Task: estimate the DFT (r2SCAN) result for one impact of a neutral 5 eV F atom on amorphous SiO$_{2}$ with a free OH surface concentration of 1.4 × 10¹⁴ cm⁻² (incident along the normal, aimed at a point 0.1 Å from the highest Si atom, on a line that passes 1.28 Å from O at the top and 1.96 Å from H 0.1 Å above the top, slab at 0 K, at the moment of the greatest force on the projectile) (remark: not checked against measurements; one trajectory, not a mean; a learned potential made the glass).
Answer: E$_{pot}$ relative to the resting slab plus the isolated projectile 1.88 eV

Q: What does DFT (r2SCAN) give for one impact of a neutral 15 eV Ar atom on monolayer of WS2 (incident along the normal, aimed at a point 0.1 Å from the highest W atom, on a line that passes 1.77 Å from S at the top and 1.80 Å from S at the top, slab at 0 K, at the moment of the greatest force on the projectile) (remark: not checked against measurements; one trajectory, not a mean)?
A: The E$_{pot}$ relative to the resting slab plus the isolated projectile is 9.35 eV.

Q: What does r2SCAN+rVV10 on r2SCAN geometries give for one impact of a neutral 50 eV Ar atom on free sheet of graphene (0 K slab, normal-incidence trajectory whose line lies 0.76 Å and 0.86 Å from two C atoms at the top, taken at the projectile's force maximum) (remark: not checked against measurements; one trajectory, not a mean)?
A: The E$_{pot}$ relative to the resting slab plus the isolated projectile is 22.20 eV.

Task: estimate the RPBE on r2SCAN geometries result for one impact of a neutral 50 eV Ar atom on rearranged form of amorphous Si3N4 with NH2 and NH (incident at 75° from the normal, on a line that passes 0.93 Å from H 0.8 Å below the top and 1.55 Å from N 1.4 Å below the top, slab at 0 K, at the moment of the greatest force on the projectile) (remark: not checked against measurements; one trajectory, not a mean; a learned potential made the glass).
Answer: E$_{pot}$ relative to the resting slab plus the isolated projectile 5.72 eV

Task: estimate the r2SCAN+rVV10 on r2SCAN geometries result for one impact of a neutral 25 eV Ar atom on pristine (-111) facet of m-ZrO$_{2}$ (at normal incidence, lateral offsets 0.79 Å from O (1.2 Å down from the top) and 1.61 Å from Zr (1.2 Å down from the top), surface at 0 K, at F$_{max}$ on the projectile) (remark: not checked against measurements; one trajectory, not a mean).
Answer: E$_{pot}$ relative to the resting slab plus the isolated projectile 11.80 eV

Q: What does PBEsol on r2SCAN geometries give for one impact of a neutral 50 eV Ar atom on Cu(111) without adsorbates (incidence angle 55° from the surface normal, impact parameters 1.26 and 0.38 Å to two top-layer Cu atoms, slab at 0 K, at peak force on the projectile) (remark: not checked against measurements; one trajectory, not a mean)?
A: The E$_{pot}$ relative to the resting slab plus the isolated projectile is 12.46 eV.

Q: What does DFT (r2SCAN) give for one impact of a neutral 50 eV Ar atom on aminated monoclinic HfO2(001), with 3.8 bridging NH2 and 3.8 bridging OH per nm², after adding 3.8 HF per nm² (normal incidence, impact parameter 0.12 Å to F (0.3 Å above the top) and 1.94 Å to Hf (0.8 Å below the top), slab at 0 K, at the instant of peak force on the projectile) (remark: not checked against measurements; one trajectory, not a mean)?
A: The E$_{pot}$ relative to the resting slab plus the isolated projectile is 17.94 eV.

Task: estimate the r2SCAN+rVV10 on r2SCAN geometries result for one impact of a neutral 25 eV F atom on Si(100)-(2×1), with one F on each dimer atom (incident along the normal, on a line that passes 1.31 Å from Si 2.5 Å below the top and 0.63 Å from Si 3.9 Å below the top, slab at 0 K, at the moment of the greatest force on the projectile) (remark: not checked against measurements; one trajectory, not a mean).
Answer: E$_{pot}$ relative to the resting slab plus the isolated projectile 11.58 eV

Task: estimate the r2SCAN+rVV10 on r2SCAN geometries result for one impact of a neutral 35 eV Ar atom on unpassivated a-Al$_{2}$O$_{3}$ (impinging along the normal, 0.1 Å off the middle of the widest gap between top atoms, lateral distances 0.60 Å to O sitting 1.6 Å below the top and 1.78 Å to Al sitting 1.7 Å below the top, 0 K slab, when the force on the projectile peaks) (remark: not checked against measurements; one trajectory, not a mean; a learned potential made the glass).
Answer: E$_{pot}$ relative to the resting slab plus the isolated projectile 10.68 eV

Q: What does RPBE on r2SCAN geometries give for one impact of a neutral 25 eV O atom on bare TiN(100) (incident along the normal, aimed at a point 0.1 Å from the highest Ti atom, on a line that passes 0.10 Å from Ti 0.2 Å below the top and 0.10 Å from N 2.2 Å below the top, slab at 0 K, at the moment of the greatest force on the projectile) (remark: not checked against measurements; the pseudopotentials make the closest collision's repulsion too high; one trajectory, not a mean)?
A: The E$_{pot}$ relative to the resting slab plus the isolated projectile is 21.01 eV.

Task: estimate the r2SCAN+rVV10 on r2SCAN geometries result for one impact of a neutral 25 eV He atom on bare W(100) (incident along the normal, on a line that passes 1.86 Å from W at the top and 1.99 Å from W at the top, slab at 0 K, at the moment of the greatest force on the projectile) (remark: not checked against measurements; one trajectory, not a mean).
Answer: E$_{pot}$ relative to the resting slab plus the isolated projectile 22.37 eV

Task: estimate the PBEsol on r2SCAN geometries result for one impact of a neutral 50 eV Ar atom on pristine MgO(100) (incident along the normal, aimed at a point 0.1 Å from the middle of the widest gap between the top atoms, on a line that passes 1.40 Å from O at the top and 1.45 Å from Mg at the top, slab at 0 K, at the moment of the greatest force on the projectile) (remark: not checked against measurements; one trajectory, not a mean).
Answer: E$_{pot}$ relative to the resting slab plus the isolated projectile 17.95 eV

Task: estimate the r2SCAN+rVV10 on r2SCAN geometries result for one impact of a neutral 15 eV Ar atom on clean Si$_{0.5}$Ge$_{0.5}$(100) with the p(2×2) buckled-dimer reconstruction (normal incidence, impact parameter 0.80 Å to a topmost Ge and 1.81 Å to a second Ge 1.5 Å below the top, T = 0 K, at maximum force on the projectile) (remark: not checked against measurements; one trajectory, not a mean).
Answer: E$_{pot}$ relative to the resting slab plus the isolated projectile 7.18 eV

Task: estimate the RPBE on r2SCAN geometries result for one impact of a neutral 35 eV Ar atom on Ru(0001) without adsorbates (at normal incidence, aiming point 0.1 Å from the highest Ru atom, line of incidence 0.10 Å from surface Ru and 1.48 Å from Ru at a depth of 2.0 Å, substrate at 0 K, when the force on the projectile peaks) (remark: not checked against measurements; one trajectory, not a mean).
Answer: E$_{pot}$ relative to the resting slab plus the isolated projectile 26.68 eV

Task: estimate the RPBE on r2SCAN geometries result for one impact of a neutral 25 eV Ar atom on freestanding monolayer h-BN (incident along the normal, on a line that passes 0.71 Å from B at the top and 0.73 Å from N at the top, slab at 0 K, at the moment of the greatest force on the projectile) (remark: not checked against measurements; one trajectory, not a mean).
Answer: E$_{pot}$ relative to the resting slab plus the isolated projectile 12.22 eV